{"formula": "tetragonal GeNb3", "sg": "P42/n", "xc": "r²SCAN", "stiffness coefficient c11 [GPa]": 261, "stiffness coefficient c12 [GPa]": 173, "stiffness coefficient c13 [GPa]": 130, "stiffness coefficient c33 [GPa]": 280, "stiffness coefficient c44 [GPa]": 74.6, "stiffness coefficient c66 [GPa]": 85.9}